Simulation summary

r2SCAN meta-GGA run on PdPtCd₄Zn₂ (Pmm2), superlattice, 1/1 stacking finished: atomic volume = 17.3 Å^3/atom
SevenNet-l3i5+D3(BJ) (machine-learned potential) run on ScInO₃ (P6₃/mmc) finished: atomic volume = 13.0 Å^3/atom